- reaction Al(C2H5)(Cp)* → Al(Cp)* + C2H5* on Al-terminated RuAl(100): harmonic transition-state theory on RPBE//rev-vdW-DF2 log10 of the forward rate constant in s⁻¹ (200 °C) 10.8, log10 of the forward rate constant in s⁻¹ (300 °C) 11.5, log10 of the forward rate constant in s⁻¹ (400 °C) 11.9, log10 of the backward rate constant in s⁻¹ (300 °C, per site at unit coverages) 8.2
- ClF₃ adsorbed on a clean amorphous InGaZnO₄ surface, coverage 0.86 per nm², intact: ωB97M-V//r2SCAN+rVV10 (remark: not checked against measurements; partly dissociated, with a bond stretched by over 18%; one small patch, and a learned potential made the glass; at best metastable, as a reacted form is lower in r2SCAN+rVV10) adsorption energy (negative if bound) -0.95 eV
- B2 NiAl, Y_{Al}: r2SCAN (remark: not checked against measurements) isotropic principal value of the elastic dipole (positive if it expands the crystal) 16.2 eV
- a-InGaZnO (In:Ga:Zn = 1:1:2), O atom (bonded to 1 Ga and 3 Zn; to 1 Ga and 2 Zn without the defect; 2.58 Å from the defect) at an O vacancy (charge +2; the missing O was bonded to 1 In, 1 Ga and 2 Zn; nearest metals Zn at 1.8 Å, In at 2.3 Å, Zn at 2.5 Å, Zn at 3.0 Å and Ga at 3.1 Å): r2SCAN (remark: not checked against measurements; a learned potential made the glass; includes a lasting rearrangement of the glass; without the cell's charged background, about 0.2 eV higher per unit of positive charge; with the core hole its sign may differ) initial-state O 1s binding-energy shift (relative to its element's mean in the defect-free film) 0.38 eV, initial-state O 1s binding-energy shift (relative to the same atom without the defect) 0.61 eV
- vacant O site near the boundary between non-crystalline Al₂O₃ and non-crystalline InGa₃Zn₂O₈, 0.4 Å into the amorphous Al2O3 from interface 2, total charge +1, reaction: H in the O vacancy → the vacancy + H on a nearby anion: r2SCAN (remark: one path at one site in one model; not checked against measurements) forward barrier 1.78 eV
- SiO₂(101) (α-cristobalite, single SiOH: 4.9 nm⁻²), Si atom (in Cl4H2NSi2; bonded to 3 Cl and Si) of the adsorbed product of the step O-Si(SiCl3)Cl2* + NH3 → O-Si(SiCl3)Cl(NH2)* + HCl (earlier: Si2Cl6 binds at O-H and loses Cl as HCl; SiCl3 = trichlorosilyl), coverage 0.61 per nm²: HSE06 ΔSCF on r2SCAN+rVV10 geometries (remark: its lab check passed, but had no case like this; the product may have lower forms) core-level Si 2p3/2 binding energy (from the vacuum level of the adsorbate-free surface, calibrated to one measured line) 108.89 eV, core-level Si 2p3/2 binding-energy shift (relative to the substrate's own line) 0.20 eV
- clean Mo(110) surface, reaction [C4H9S]* + Mo(NtBu)2(NMe2)2 → NMe2* + [C4H9S]Mo(NtBu)2(NMe2) (Mo(NtBu)2(NMe2)2 = bis(tert-butylimido)bis(dimethylamido)molybdenum) at a full inhibitor layer of butanethiol (bound by BuSH → C4H9S* + ½ H2; 5.9 per nm²), less one molecule per cell,, 1.54 nm² cell, gas at 10 Pa: transition-state theory on rev-vdW-DF2//r2SCAN+rVV10 (remark: not checked against measurements; an inhibitor lifts off the surface, over an unknown barrier; from a constrained structure, not a true saddle; its electronic state is in doubt; with estimated vibrations) log10 of the rate constant of the reaction from the adsorbed state in s⁻¹ (250 °C) -50.4
- amorphous Ga-Zn oxide (Ga:Zn = 2:1), O atom (bonded to 3 Ga at 1.86 to 1.92 Å) (the highest in coupling of 3 such), defect-free, quenched sample 1: r2SCAN (remark: such values missed their lab check; a learned potential made the glass) quadrupole coupling C_Q of ¹⁷O 6.44 MHz, field-gradient asymmetry η 0.34
- Pca2₁ ZrO₂, (111) film at +1% biaxial strain: r2SCAN+rVV10 (remark: not checked against measurements) lattice constant a 5.296 Å, lattice constant b 5.080 Å, lattice constant c 5.099 Å
- fluorinated wurtzite ZnO(10-10), with 11.9 F per nm², etch step *ZnF2 + HF(g) → *ZnF2-F + H (on 1 O) (HF splitting its H-F bond), 1.34 nm² cell: r2SCAN+rVV10 (remark: not checked against measurements; no saddle was found; the barrier from the intact adsorbed state is unknown; the surface is metastable, as it has a lower form) activation barrier (from the start of the path) 0.00 eV
- ScAl₇N₈ (space group Cm, no. 8), Asᵢ, an ordered alloy: DD-RSH-CAM (remark: a lower state may be missing; the guest may have taken a host atom's site; this method missed its lab check) transition level above valence band (-1/-3) 5.31 eV, transition level below conduction band (-1/-3) 0.70 eV
- CoSi₂ (space group Fm3̄m, no. 225), Mg solute, rich limits set by the pure elements or spontaneous vacancies, ignoring other compounds: optB86b-vdW on r2SCAN geometries (remark: not checked against measurements) equilibrium activation energy of diffusion as an interstitial, from its most stable site (Co-rich) 3.21 eV, equilibrium activation energy of diffusion as an interstitial, from its most stable site (Si-rich) 2.54 eV
- reaction Sc(cyclo[CCHCHCHCH])* → Sc* + cyclo[CCHCHCHCH]* on Al/Sc-terminated Al3Sc(111) precovered with 13.8 Al per nm², 1.16 nm² cell: harmonic transition-state theory on optB88-vdW//rev-vdW-DF2 (remark: the same calculation in rev-vdW-DF2 missed its lab check on clean surfaces' barriers; the surface itself rearranges; DFT didn't follow the whole path) log10 of the forward rate constant in s⁻¹ (200 °C) -13.1, log10 of the forward rate constant in s⁻¹ (300 °C) -8.6, log10 of the forward rate constant in s⁻¹ (400 °C) -5.3
- the reaction CH3C(O)NCH* + O* → CH3C(O)NC* + OH* on Ru(0001): rev-vdW-DF2 (remark: not checked against measurements) reaction energy (each species adsorbed separately) 0.46 eV
- β-phase Ga₂O₃ (C2/m) at a doping level of 1.6×10²¹ cm⁻³ (F substituting for 2.78% of the O atoms), periodic array of neutral dopants, site beside 3 Ga (1 of them tetrahedral), at the undoped r2SCAN lattice, site symmetry m, no spin-orbit coupling: LAK on r2SCAN geometries (remark: not checked against measurements; another form is close in energy, and other methods may prefer it) band velocity relative to the undoped band's (corrected for the array's band folding, at the Fermi surface) 1, spectral weight kept by the unfolded band (at the Fermi surface) 97 %, share of the band on F (at the Fermi surface) 1.2 %, share of the band on the replaced atom before doping (at the Fermi surface) 1.4 %
- clean Cu(111) surface, C atom (in C6H15InN; bonded to 2 H, C and In) of reacted (3-dimethylaminopropyl)dimethylindium (split into C6H15InN (on Cu) and CH3 (on Cu)), coverage 1.14 per nm²: PBEsol ΔSCF on r2SCAN+rVV10 geometries (remark: not checked against measurements; other products may be lower) core-level C 1s binding-energy shift (relative to C bonded to 2 H, C and In in gaseous InMe2(dmp), after adding the adsorbate-free surface's work function) -0.30 eV